Calculations on the (111) surface of Mn5Al (space group P2/m) with r2SCAN yield a work function of 4.13 eV.
Calculations on a BaCu2Al3(11-21) slab (space group P6/mmm) with r²SCAN+rVV10 yield a work function of 3.32 eV.
With PBEsol, we obtain for the (001) surface of HfTa2C2 (space group Immm) a work function of 2.78 eV.
With r2SCAN, we obtain for a Ni4Pb3Sn(112) slab (space group Pmmn) (treated as non-magnetic) a work function of 4.13 eV.
With r2SCAN, we obtain for a Sc5Pd3(104) slab (space group P4/mmm) a work function of 3.65 eV.
Calculations on a L21 Ni2VAl(111) slab (treated as non-magnetic) with PBEsol yield a work function of 4.56 eV.
With PBEsol, we obtain for a MgCu4In(110) slab (space group F-43m) a work function of 4.23 eV.
Calculations on a Sc3S2(10-10) slab (space group P6_3mc) with r²SCAN+rVV10 yield a work function of 3.07 eV.
With r2SCAN, we obtain for the (10-10) surface of Sc3AlN2 (space group P63/mmc) a work function of 3.09 eV.
With r2SCAN, we obtain for the (100) surface of Ti4Ni4Si7 (space group I4/mmm) (no spin) a work function of 4.87 eV.
Calculations on a Cu3Au4Al(100) slab (space group I4/mmm) with r2SCAN yield a work function of 4.83 eV.
Calculations on a BaBiSb(011) slab (space group P2_1/m) with r²SCAN+rVV10 yield a work function of 3.84 eV.